Computed values

With r2SCAN+rVV10 with HSE06 band edges, we obtain for a FeCo(110)/AgCoO₂(10-10) Schottky contact (remark: this method failed a lab check: a barrier's change between two metals on one substrate) a Schottky barrier Φn of 1.38 eV and a Schottky barrier Φp of 1.42 eV.
Calculations on a Ni₃Si(110)/KZnF₃(110) Schottky contact with r2SCAN+rVV10 with HSE06 band edges (remark: this method failed a lab check: a barrier's change between two metals on one substrate) yield a Schottky barrier Φn of 2.08 eV and a Schottky barrier Φp of 4.30 eV.